Within HISS+SOC, Sc2HfInC (space group P4/mmm) (ε = +1.5% along [110], all other strain components zero) is found to have a computed E_gap of 0.00 eV.